DFT results

AlW3Te6 (Imm2) | hybrid DFT (HSE06) | calculated electronic band gap E_g with SOC included 1.07 eV
Ba2AsF (#61) | HSE06+D3 | heat of formation -2.35 eV atom⁻¹